Computed values

| Crystal | Case | Functional | Remark | Result |
|---|---|---|---|---|
| gaseous SbHCl2 | name: dichlorohydridoantimony | PBE0-D3(BJ)//ωB97X-D3(BJ) | not checked against measurements | vertical IE 10.02 eV; adiabatic ionisation potential (AIP) for forming the rearranged cation 9.08 eV; E(neutral) − E(anion) with both at the neutral equilibrium geometry 0.34 eV; electron affinity E(optimized neutral) − E(optimized anion) 1.83 eV; anion vertical electron detachment energy (VEDE) 3.50 eV |
| bare (0001) face of ruthenium | reaction HfCpCl3 → Hf(C5H5)Cl2* + Cl* (HfCpCl3 = trichloro(cyclopentadienyl)hafnium) at a full inhibitor layer of butanethiol (bound by BuSH → C4H9S* + ½ H2; 5.7 per nm²), less one molecule per cell,, 1.57 nm² cell | rev-vdW-DF2//r2SCAN+rVV10 | not checked against measurements; the inhibitors move aside, over an unknown barrier | reaction energy with the products still adsorbed, referenced to the separated reactants 0.24 eV |
| otherwise H-passivated Si(001)-2×1 surface | reaction SiH3Cl(g) → SiH3* + Cl* (dissociative adsorption; SiH3 goes to the Ge atom and Cl to the Si atom) at neighbouring atoms of two dimers in one row (bare Si and bare Ge), 2.36 nm² cell | transition-state theory on rev-vdW-DF2//r2SCAN+rVV10 | r2SCAN+rVV10 missed its lab check on barriers | log10 of the rate constant in s⁻¹ from the adsorbed state at 800 °C 11.2; log10 of the rate constant in s⁻¹ from the adsorbed state at 1000 °C 11.4 |
| gaseous IrCp(C2H4)(CO) | name: carbonyl(cyclopentadienyl)(ethylene)iridium | B2GP-PLYP-D3(BJ)//ωB97X-D3(BJ) | not checked against measurements; the ion is at best metastable | anion vertical electron detachment energy (VEDE) 0.62 eV |
| reaction Co(CH3CH(CH2)CH3)(tmeda)Cl* + H* → Co(tmeda)Cl* + CH3CH(CH3)CH3* on Al/Co-terminated CoAl(110) | tmeda: tetramethylethylenediamine | harmonic transition-state theory on optB88-vdW//rev-vdW-DF2 | the same calculation in rev-vdW-DF2 missed its lab check on barriers; the barrier may be far too high, as the path may not begin at the reactant's lowest pose; the path may not begin at the reactant's pose; further bonds break past the saddle | common logarithm of the rate constant of the back reaction in s⁻¹ per site, at 300 °C and unit coverages -0.6 |
| amorphous mixed oxide of indium, gallium and zinc in the atomic proportions 5:1:6 | Zn atom (bonded to 4 O; 2.39 Å from the defect) at interstitial H (charge +1; as a hydroxyl; nearest metals Zn at 2.4 Å, Zn at 2.4 Å, In at 2.5 Å, Zn at 2.8 Å and In at 2.9 Å) | DFT (r2SCAN) | not checked against measurements; a learned potential made the glass; without the cell's charged background, about 0.2 eV higher per unit of positive charge; with the core hole its sign may differ | initial-state zinc 1s core-electron binding energy minus its mean value in the film without defects -0.13 eV; Zn 1s binding energy shift in the initial-state approximation, relative to the same atom without the defect -0.02 eV |
| Ga₂O₃ (amorphous) | Ga atom (bonded to 4 O; 3.52 Å from the defect) at an O vacancy holding one H (charge +1; as H on metal; the missing O was bonded to 3 Ga; nearest metals Ga at 1.7 Å, Ga at 1.9 Å, Ga at 2.5 Å, Ga at 3.1 Å and Ga at 3.5 Å) | LAK on r2SCAN geometries | such values missed their lab check; a learned potential made the glass | ⁷¹Ga quadrupole coupling C_Q (eQV_zz/h) 34.8 MHz |
| In-site-doped In₂O₃ (Ia-3) with [Zr]/([Zr] + [In]) = 3.12% (9.5×10²⁰ cm⁻³) | periodic array of neutral dopants, site beside 6 O, at the undoped r2SCAN lattice, site symmetry 2, no spin-orbit coupling | LAK on r2SCAN geometries | not checked against measurements; another form is close in energy, and other methods may prefer it | avg. energy of the Zr d level in the CB (vs. VBM) 5.35 eV; lower edge of the Zr d level in the conduction band relative to the VBM 4.84 eV; upper edge of the Zr d level in the conduction band relative to the VBM 5.79 eV; occupancy of the Zr d level in the conduction band 0.0 %; percentage zirconium character of the resonant Zr d level in the conduction band 47 % |
| surface reaction CNH_ads → CN_ads + H_ads on TiN(100), N/Ti termination | - | harmonic transition-state theory on RPBE//rev-vdW-DF2 | - | base-10 logarithm of the forward reaction rate constant in s⁻¹ at 200 °C 11.3; base-10 logarithm of the forward reaction rate constant in s⁻¹ at 300 °C 12.0; base-10 logarithm of the forward reaction rate constant in s⁻¹ at 400 °C 12.5; common logarithm of the rate constant of the back reaction in s⁻¹ per site, at 300 °C and unit coverages 5.7 |
| overlayer of Al₂O₃ on (001)-oriented GaAs terminated by arsenic atoms | O atom (bonded to 3 Al at 1.75 to 1.89 Å; 6.0 Å into the amorphous Al2O3 from the interface) in a stack | hybrid DFT (HSE06) | one small model of the interface | IAO partial charge on O in the ground state -0.89 e |
| surface reaction cyclo[CH(SiCl)CHCHCHCH]* → cyclo[CH(Si)CHCHCHCH]* + Cl* on a C54-TiSi₂(111) surface terminated by Si | - | rev-vdW-DF2 | not checked against measurements | reaction energy for separately adsorbed reactants and products 0.13 eV |
| H-passivated Si(100)-2×1 with each dimer atom bonded to one H | reaction TiBr4 → TiBr3* + Br* (opening one of the surface's Si-Si bonds), 1.18 nm² cell | HSE06-D3(BJ)//r2SCAN+rVV10 | not checked against measurements | reaction energy with the products still adsorbed, referenced to the separated reactants -0.02 eV |
| gaseous HfMe(NMe2)⁻ | anion of: (dimethylamido)(methyl)hafnium | ωB97M-V//ωB97X-D3(BJ) | more diffuse functions might bind the anion more | ground-state multiplicity 2 |
| bare amorphous InGaZnO4 | C atom (bonded to F and 2 C, and to Ga of the surface) of intact adsorbed hexafluorobutadiene, coverage 0.86 per nm² | r2SCAN+rVV10 | one small patch, and a learned potential made the glass; a bond of the surface opens | d_C-F 1.39 Å; shortest C–C bond 1.51 Å; largest bond length d(C–C) 1.54 Å; C–Ga(surf) bond length 2.01 Å; height relative to the topmost heavy atom of the surface before adsorption -0.5 Å |
| pre-fluorinated monoclinic ZrO₂(1̄11) (rearranged, F-bearing) that has lost 4.5 O/nm² and gained 2 F in place of each lost atom | 1.33 nm² cell | RPBE//r2SCAN+rVV10 | a rebuilt layer, which a real surface needn't reach | modification-induced vacuum level shift, measured against the potential deep inside the slab -0.56 eV |
| gaseous diethylamine (HNEt2) | C atom (bonded to 2 H, N and C; one of 2 alike), isolated molecule | r2SCAN+rVV10 | - | shortest C-H bond distance 1.09 Å; largest bonded C–H distance 1.11 Å; d_C-N 1.45 Å; bond length d(C-C) 1.52 Å |